Formula, Symmetry, Case, Functional, Remark, Result
RbLiH2I4, "I222, no. 23", -, optB88-vdW, -, computed band gap 3.72 eV
AgZnPO4, I-4, -, HSE06, -, computed band gap 3.81 eV
ZrNbAlGa3, "R3m, no. 160", -, HSE06, -, K0 136 GPa
InAl3N2As2, "P3m1, no. 156", -, LDA, -, K0 102 GPa
Sc2Au2CuAg, "I4/mmm, no. 139", -, LDA, doubtful: it includes the strain energy of another functional's geometry, formation energy -0.61 eV atom⁻¹
LaPt2Al2, I4/mmm, -, r2SCAN+SOC, doubtful: it includes the strain energy of another functional's geometry, formation energy -1.20 eV atom⁻¹
infinite-layer CaFeO2, "P4/mmm, no. 123", on the lattice of CaCuO2, WC, -, total magnetic moment per atom 0.73 μ_B/atom
Zn2Sn2Sb3P, "C2, no. 5", -, PBEsol, -, K0 52 GPa
InGaNSb, "Pmn2_1, no. 31", -, AM05, doubtful: it includes the strain energy of another functional's geometry, formation energy -0.12 eV atom⁻¹
BaCaCu4Si4, Cmmm, -, MACE-MPA-0 (machine-learned potential), -, G_Hill 44.51 GPa; E_VRH 112.2 GPa; ν_VRH 0.260; isotropic aggregate VP 5.215 km s⁻¹; aggregate shear-wave velocity VS 2.970 km s⁻¹; elastic Debye temperature θD 375.7 K
CuBS2, "I-42d, no. 122", +1% uniaxial strain along [110], PBEsol, -, volume per atom 13.8 Å³ per atom
Al4P3As, "P-4m2, no. 115", "+1.6% uniaxial strain along [100], other dimensions held", MN12-SX, -, computed min. direct gap 2.185 eV